Calculated properties

r2SCAN run on Co5 Cr1 (Pm) (remark: doubtful) finished: DOS within ~0.4 eV of EF = 0.912 states/eV per atom, spin polarization around the Fermi energy = -42.87 %, maximum atom-resolved spin moment = 2.237 Bohr magnetons
PBEsol run on C4 Hf2 Nb1 Si1 (Pmc2_1) finished: DOS within ~0.4 eV of EF = 0.326 states/eV per atom
r2SCAN run on Ca2 Pd1 Pt1 (P4/mmm), Ag at the Pd position (AgPd), 1 out of 8 finished: DOS within ~0.4 eV of EF = 0.258 states/eV per atom
PBEsol run on Hf2Fe2Zn (P4/mbm), Co substituting for Fe, 1 in 12 finished: DOS within ~0.4 eV of EF = 0.998 states/eV per atom, spin polarization around the Fermi energy = -1.04 %, maximum atom-resolved spin moment = 0.157 Bohr magnetons